DFT (r2SCAN) run on InOF [Fddd] finished: mass density = 6.57 g/cm3, energy relative to competing phases = -29 meV/atom, cohesive energy of the solid = 4.34 eV/atom; vs lab value: density 6.6 g/cm³
DFT (r2SCAN) run on trigonal NiCuAl3 [No. 156] finished: mass density = 4.82 g/cm3, energy relative to competing phases = -26 meV/atom, cohesive energy of the solid = 4.32 eV/atom, total DOS at the Fermi energy = 0.19 per eV per atom
DFT (PBE) run on ZrV2N2 [R-3m] finished: mass density = 6.49 g/cm3, energy relative to competing phases = 186 meV/atom, cohesive energy of the solid = 6.60 eV/atom, total DOS at the Fermi energy = 0.68 per eV per atom
DFT (r2SCAN) run on Li4MnO3 [I-4m2] finished: mass density = 2.94 g/cm3, cohesive energy of the solid = 4.21 eV/atom
r2SCAN+rVV10 run on hexagonal CsSi2O3N [No. 182] finished: mass density = 3.87 g/cm3, energy relative to competing phases = 78 meV/atom, cohesive energy of the solid = 5.79 eV/atom
r2SCAN+rVV10 run on rhombohedral CaPb2Te3 [No. 167] finished: mass density = 6.80 g/cm3, energy relative to competing phases = 52 meV/atom, cohesive energy of the solid = 3.57 eV/atom
r2SCAN+U run on NiAuF6 [P-1] finished: mass density = 6.13 g/cm3, energy relative to competing phases = 2 meV/atom
DFT (r2SCAN) run on cubic VCo6Be16 [No. 227], without spin polarization finished: mass density = 4.42 g/cm3, cohesive energy of the solid = 4.03 eV/atom, total DOS at the Fermi energy = 0.91 per eV per atom